[RPBE] (100)-oriented YNi2B2C surface (I4/mmm, #139), 7.1 Å film (remark: doubtful: it includes the strain energy of another functional's geometry): surface energy per unit area = 2.13 J/m²
[DFT (PBE)] (100)-oriented ordered NbAs0.5P0.5 surface (Imm2, #44), 6.7 Å film (remark: doubtful: it includes the strain energy of another functional's geometry): surface energy per unit area = 2.34 J/m²
[SevenNet-0 (machine-learned potential)] (110)-oriented rock-salt ZrN surface (Fm-3m, #225), 8.0 Å film: surface energy per unit area = 2.12 J/m²
[PET-OMAD-S (machine-learned potential)] AgCu intermetallic (P4/nmm, #129), (110) surface, 4.0 Å film: surface energy per unit area = 1.39 J/m²
[SevenNet-l3i5 (machine-learned potential)] Li2AgIn (F-43m), (110) surface, 11.5 Å film: surface energy per unit area = 0.51 J/m²
[DFT (PBEsol)] NiFe intermetallic (R-3m, #166), (11-20) surface, 3.7 Å film: surface energy per unit area = 2.63 J/m²
[DFT (PBEsol)] LiFeAs (P4/nmm), (100) surface, 5.7 Å film (remark: doubtful: it includes the strain energy of another functional's geometry): surface energy per unit area = 1.34 J/m²
[PET-OMAD-S (machine-learned potential)] (0001)-oriented C40 TaSi2 surface, 13.2 Å film: surface energy per unit area = 2.26 J/m²
[PET-OMat-S+D3(BJ) (machine-learned potential)] magnesium zinc sulfide MgZn2S3 (R3m, #160), (11-20) surface, 7.7 Å film: surface energy per unit area = 0.65 J/m²
[DFT (r2SCAN)] (0001)-oriented hexagonal close-packed Li surface, 20.0 Å film: surface energy per unit area = 0.50 J/m²
[SevenNet-l3i5 (machine-learned potential)] GeSc2S4 (I-4m2), (100) surface, 5.2 Å film: surface energy per unit area = 0.19 J/m²
[DFT (PBEsol)] thallium tungsten chloride Tl2WCl6 (Fm-3m, #225), (110) surface, 14.2 Å film (remark: doubtful: it includes the strain energy of another functional's geometry): surface energy per unit area = 0.12 J/m²